DFT results

transition-state theory on r2SCAN+rVV10 (no better than guessing on published processes) gives the initial uptake of AsH3 with no inhibitor on bare Si(100), with buckled dimers (p(2×2)) versus dried amorphous SiO2, with strained, exposed Si and 1.4 free OH per nm² (precursor partial pressure 10 Pa) (remark: this method missed its lab check on sticking probabilities; first steps on ideal surfaces, not a film's selectivity; one patch of a glass that a learned potential made; the limits are for a further step that takes 1 s or no time; the slab has a lower form; this approach missed its lab check on selectivity) a lower limit of log10 of the uptake-rate selectivity for bare Si over dried SiO₂ at 600 °C of 4.4 and an upper bound on log10 of the uptake rate ratio of bare Si to dried SiO₂ at 600 °C of 8.9.